According to r²SCAN, the (0001) surface of Ta8Pt2C7 in P-3m1 (slab: large) has a r²SCAN adsorption energy of F of 0.12 eV.